DFT results

transition-state theory on optB88-vdW//r2SCAN+rVV10 predicts that the reaction N-H* + MoOCl4 → N-MoOCl3* + HCl on TiN(111) capped with a complete NH layer in place of the next N layer (in-plane cell area 0.93 nm², pressure of the gas 10 Pa) (remark: r2SCAN+rVV10 missed its lab check on sticking probabilities; its electronic state is in doubt; the path was followed in a higher electronic state; the saddle may be that of another motion) has a log10 of the reverse rate constant in s⁻¹ (250 °C) of 6.5 and a log10 of the reaction probability per collision (250 °C) of -0.1. transition-state theory on rev-vdW-DF2//r2SCAN+rVV10 gives the reaction Co(iPr-amd)2 → C16H33CoN4* + H* (by C-H scission; Co(iPr-amd)2 = bis(N,N'-diisopropylacetamidinato)cobalt) on bare (111) face of copper (in-plane cell area 1.48 nm², pressure of the gas 10 Pa) (remark: this method missed its lab check on sticking probabilities; a lower, reacted state exists) a log10 of the reverse rate constant in s⁻¹ (250 °C) of 7.0 and a log10 of the reaction probability per collision (250 °C) of -2.2. transition-state theory on r2SCAN+rVV10 predicts that the reaction Ru(EtCp)2 → C14H17Ru* + H* (by C-H scission; Ru(EtCp)2 = bis(ethylcyclopentadienyl)ruthenium) at a full inhibitor layer of benzoic acid (bound by PhCOOH → C7H5O2* + ½ H2; 1.9 per nm²), less one molecule per cell, on bare (0001) face of ruthenium (in-plane cell area 1.57 nm², pressure of the gas 10 Pa) (remark: not checked against measurements; an unconfirmed saddle; no path to this product was searched; the inhibitors move aside, over an unknown barrier; with estimated vibrations) has a log10 of the reverse rate constant in s⁻¹ (250 °C) of -4.4. transition-state theory on optB88-vdW//r2SCAN+rVV10 gives the reaction CH3S* → CH3* + S* at a full inhibitor layer of methanethiol (bound by MeSH → CH3S* + ½ H2; 8.1 per nm²) on bare (110) face of tungsten (1.48 nm² supercell) (remark: r2SCAN+rVV10 missed its lab check on layers' densities and losses; a higher saddle may lie on the way; other bonds change too; the products may lie far above their lowest places; with estimated vibrations) a log10 of the reverse rate constant in s⁻¹ (250 °C) of 6.5. transition-state theory on optB88-vdW//r2SCAN+rVV10 gives the reaction F* + HfCl4 → Cl* + HfFCl3 at a full inhibitor layer of aniline (bound by aniline → aniline*; 3.3 per nm²) on amorphous HfO2 with 6.7 F per nm² (1.19 nm² cell, gas at 10 Pa) (remark: not checked against measurements; from a constrained structure, not a true saddle; one patch of a glass that a learned potential made; the slab has a lower form; the top may be a constrained point on the way into the layer; with estimated vibrations) a log10 of the reverse rate constant in s⁻¹ (250 °C) of 6.9 and a log10 of the reaction probability per collision (250 °C) of -5.3.